Simulation summary

Q: What does EAM (force field) give for a (0001)-oriented surface of hcp Co (t_film = 11.9 Å)?
A: The E_surf is 2.31 J m⁻².
Experimentally, Co (β (HCP), P63/mmc) has a mean surface energy of 2.1 J/m².

Q: What does MACE-MPA-0 (machine-learned potential) give for the (0001) surface of Ti in P6/mmm (13.2 Å film)?
A: The E_surf is 2.39 J m⁻².
In the lab, Ti (P63/mmc) shows a mean surface energy of 1.7 J/m².

Task: estimate the r²SCAN result for a (110)-oriented surface of ordered PbS₀.₈Se₀.₂ in I4/mmm, no. 139 (t_film = 5.9 Å) (remark: doubtful: it includes the strain energy of another functional's geometry).
Answer: E_surf 0.14 J m⁻²

Task: estimate the GGA-PBE result for a (112̄0)-oriented surface of CuPt-ordered Al₀.₅Ga₀.₅As (t_film = 6.0 Å) (remark: doubtful: it includes the strain energy of another functional's geometry).
Answer: E_surf 0.68 J m⁻²

Q: What does DFT-LDA give for a (100)-oriented surface of Ni₄As₃Bi in Imm2, no. 44 (t_film = 3.7 Å) (remark: doubtful: it includes the strain energy of another functional's geometry)?
A: The E_surf is 0.88 J m⁻².

Task: estimate the r2SCAN+SOC result for a (112̄0)-oriented surface of hcp Re (t_film = 5.5 Å) (remark: doubtful: it includes the strain energy of another functional's geometry).
Answer: E_surf 3.38 J m⁻²

Q: What does GGA-PBE give for a (112̄0)-oriented surface of ordered Ta₀.₅Nb₀.₅As₀.₅P₀.₅ in P3m1, no. 156 (t_film = 8.4 Å)?
A: The E_surf is 2.16 J m⁻².

Q: What does r2SCAN+SOC give for a (100)-oriented surface of MnP-type IrSi in Pnma, no. 62 (t_film = 16.7 Å) (remark: doubtful: it includes the strain energy of another functional's geometry)?
A: The E_surf is 2.72 J m⁻².

Q: What does GGA-PBEsol give for the (110) surface of AlSb in F-43m (13.1 Å film)?
A: The E_surf is 0.63 J m⁻².

Q: What does GGA-PBEsol give for a (112̄0)-oriented surface of LuYO₃ in P3m1, no. 156 (t_film = 3.6 Å)?
A: The E_surf is 1.35 J m⁻².

Task: estimate the PET-MAD-S 1.6 (machine-learned potential) result for a (010)-oriented surface of WVTiN₃ in Amm2, no. 38 (t_film = 5.7 Å).
Answer: E_surf 3.09 J m⁻²

Q: What does GGA-PBEsol give for the (110) surface of HfTiN2 in P4/mmm (6.6 Å film) (remark: doubtful: it includes the strain energy of another functional's geometry)?
A: The E_surf is 1.66 J m⁻².